Simulation summary

ordered PdGe0.5Si0.5 (No. 26) was studied in PBEsol, where its lattice constant a equals 3.513 Å, its lattice constant b equals 6.158 Å, its lattice constant c equals 5.623 Å, its density equals 8.560 g/cm³, its mean distance to the nearest neighbour equals 2.453 Å and its shortest distance from Pd to its first shell of neighbours equals 2.420 Å.